Calculations on a Ta atom (in C8H19N2Ta; bonded to 2 N, and to 2 O of the surface) of the adsorbed product of the step O-H* + O-Ta(NtBu)(NEt2)2* → (O)2Ta(NtBu)(NEt2)* + HNEt2 (earlier: Ta(NtBu)(NEt2)3 binds at O-H and loses NEt2 as HNEt2) on amorphous Ta2O5 with a surface OH density of 4.7 nm⁻² (adsorbate coverage of 0.79 per nm²) with r2SCAN ΔSCF on r2SCAN+rVV10 geometries (remark: its lab check passed, but had no case like this; one small patch, and a learned potential made the glass; the surface is metastable, as it has a lower form; the product may have lower forms; less sure for a transition metal in a compound) yield a ΔEB(Ta 4f7/2) relative to the substrate line of -2.11 eV, a Ta 4f7/2 BE shift from the substrate line (initial-state part only) of -2.22 eV and a Ta 4f7/2 final-state shift vs. the substrate line of 0.11 eV.
Calculations on a Ta atom (in C12H29N3Ta; bonded to 3 N, and to 3 O of the surface) of the adsorbed product of the step O-H* + Ta(NtBu)(NEt2)3 → O-Ta(NtBu)(NEt2)2* + HNEt2 on hydroxylated α-Al2O3(0001) (15.3 bridging OH/nm²) (adsorbate coverage of 0.73 per nm²) with HSE06 ΔSCF on r2SCAN+rVV10 geometries (remark: not checked against measurements; the product may have lower forms; less sure for a transition metal in a compound) yield a core-level Ta 4f7/2 binding-energy shift (relative to Ta bonded to 4 N in gaseous Ta(NtBu)(NEt2)3) of -0.51 eV.